DFT results

With r2SCAN meta-GGA, we obtain for beta-TaON in P2₁/c a me* (5° from c*) of 0.78 m_e, a me* along b of 1.1 m_e and a me* at 5° from a of 1.1 m_e.
Calculations on VRb₃TeSe₃ in R3m with r²SCAN+rVV10 yield an effective mass of conduction electrons within the a–b plane of 1.8 m_e and an electron mass parallel to the c-axis of 1.4 m_e.
With r2SCAN meta-GGA, we obtain for KSeO₂Cl in P2₁/m a me* along a of 0.21 m_e and a me* along b of 4.6 m_e.
Calculations on CuAsF₇ in Imma with r2SCAN meta-GGA yield a me* along a of 4.2 m_e and a me* along b of 17 m_e.
Calculations on Cd₂Na₂CsCl₇ in I4/mmm with r²SCAN+rVV10 yield an effective mass of conduction electrons within the a–b plane of 0.37 m_e and an electron mass parallel to the c-axis of 1.9 m_e.
Calculations on ReAgLi₂Cl₈ in P2/m with r²SCAN+rVV10 yield a me* along b of 0.34 m_e and an effective mass of electrons in the [101] direction of 0.46 m_e.
With r²SCAN+rVV10, we obtain for PbSr₂BaS₄ in Imma a me* along b of 0.36 m_e, a me* along a of 0.39 m_e and an electron mass parallel to the c-axis of 1.4 m_e.
Calculations on AlLiRb₂P₂ in Ibam with r²SCAN+rVV10 yield an electron mass parallel to the c-axis of 0.39 m_e, a me* along b of 0.61 m_e and a me* along a of 0.65 m_e.
With r²SCAN+rVV10, we obtain for SnSrOSe in Pnma a me* along b of 0.30 m_e, a me* along a of 1.4 m_e and an electron mass parallel to the c-axis of 1.5 m_e.
With r²SCAN+U, we obtain for WGaBaO₅ in C2/c an electron m* at 3° relative to the c axis of 1.7 m_e, a me* along b of 3.0 m_e and an electron effective mass at 3° from the normal to the bc plane of 6.3 m_e.
With r²SCAN+rVV10, we obtain for CaAg2SiTe4 in I-42m an effective mass of conduction electrons within the a–b plane of 0.99 m_e and an electron mass parallel to the c-axis of 0.81 m_e.
With r2SCAN meta-GGA, we obtain for WPaCsO₆ in Imma a me* along a of 0.61 m_e, an electron mass parallel to the c-axis of 1.1 m_e and a me* along b of 2.2 m_e.
Calculations on SrLaAgSe3 in Cmcm with r²SCAN+rVV10 yield a me* along a of 0.55 m_e, a me* along b of 1.4 m_e and an electron mass parallel to the c-axis of 1.4 m_e.
With r2SCAN meta-GGA, we obtain for CaKHF₂ in P4/mmm an effective mass of conduction electrons within the a–b plane of 0.70 m_e and an electron mass parallel to the c-axis of 1.8 m_e.
Calculations on NH4Zn4(NH3)(PO4)3 in P-1 with r2SCAN meta-GGA yield a me* at 8° from a of 0.48 m_e, an effective mass of electrons (5° from the normal to the a–c plane) of 0.50 m_e and an electron m* at 5° relative to the c axis of 0.52 m_e.
With r²SCAN+rVV10, we obtain for C₁₁H₁₆N₂O₅S in P-1 an effective mass of electrons in the [1−11] direction of 2.0 m_e, an electron effective mass along a direction 20° from [10−1] of 26 m_e and an electron effective mass along a direction 9° from [110] of 48 m_e.
Calculations on C2H10Ga2Ge4N2O12 in P-1 with r²SCAN+rVV10 yield an electron effective mass along a direction 7° from [111] of 0.52 m_e, an electron effective mass along a direction 17° from [1−1−1] of 0.57 m_e and an electron effective mass along a direction 14° from [11−1] of 0.66 m_e.
Calculations on TcPbCl₆ in C2/m with r²SCAN+rVV10 yield a me* (4° from c*) of 3.9 m_e, a me* along b of 6.1 m_e and a me* at 4° from a of 15 m_e.
With r²SCAN+rVV10, we obtain for Ba₂AgLiBr₆ in P2₁/c a me* along b of 0.41 m_e, an electron effective mass at 11° from the normal to the bc plane of 0.42 m_e and an electron m* at 11° relative to the c axis of 0.48 m_e.
With r²SCAN+rVV10, we obtain for MgSrRbBr₅ in C2/c an electron m* at 5° relative to the c axis of 0.40 m_e and an electron effective mass perpendicular to that direction of 0.37 m_e.
With r²SCAN+rVV10, we obtain for C₁₈H₁₆Cl₂N₄O₂S₂ in P-1 an electron effective mass along a direction 4° from [10−1] of 1.1 m_e, an electron effective mass along a direction 26° from [1−11] of 6.6 m_e and an effective mass of electrons (20° from the normal to the a–c plane) of 18 m_e.
Calculations on hexagonal RbZnF3 in P63/mmc with r2SCAN meta-GGA yield an effective mass of conduction electrons within the a–b plane of 0.47 m_e and an electron mass parallel to the c-axis of 0.49 m_e.
Calculations on CaGa2Se2S2 in Cccm with r2SCAN meta-GGA yield a me* along a of 0.37 m_e, a me* along b of 0.45 m_e and an electron mass parallel to the c-axis of 0.57 m_e.
Calculations on KHoSiS4 in P21 with r2SCAN meta-GGA yield a me* along b of 0.87 m_e, a me* at 3° from a of 1.1 m_e and a me* (3° from c*) of 8.0 m_e.
Calculations on Mo₂FeAgO₈ in C2/c with r²SCAN+U yield a me* along a of 1.8 m_e and a me* along b of 5.5 m_e.
With r²SCAN+rVV10, we obtain for C10H6BrNO2 in P-1 an electron effective mass along a direction 15° from [10−1] of 1.7 m_e, an effective mass of electrons (21° from the normal to the a–c plane) of 5.3 m_e and an electron effective mass along a direction 21° from [1−11] of 31 m_e.
With r²SCAN+rVV10, we obtain for C₇H₈CdN₄O₅S in P2₁ a me* at 15° from a of 1.7 m_e, a me* (15° from c*) of 5.1 m_e and a me* along b of 23 m_e.
With r2SCAN meta-GGA, we obtain for BiOF in P21/c an electron effective mass along a direction 13° from [101] of 0.54 m_e, a me* along b of 0.87 m_e and an electron effective mass along a direction 12° from [10−1] of 1.8 m_e.
Calculations on Hf(SO₄)₂·4H₂O in Fddd with r²SCAN+rVV10 yield a me* along a of 3.6 m_e and a me* along b of 5.0 m_e.
With r²SCAN+rVV10, we obtain for LiRb₂GeBr₅ in Cmc2₁ a me* along a of 0.28 m_e and an electron mass parallel to the c-axis of 1.9 m_e.
Calculations on K2S2 in P-62m with r²SCAN+rVV10 yield an effective mass of conduction electrons within the a–b plane of 1.8 m_e and an electron mass parallel to the c-axis of 0.21 m_e.
Calculations on Y₃CeTl₄S₈ in R-3m with r²SCAN+rVV10 yield an effective mass of conduction electrons within the a–b plane of 1.7 m_e and an electron mass parallel to the c-axis of 0.85 m_e.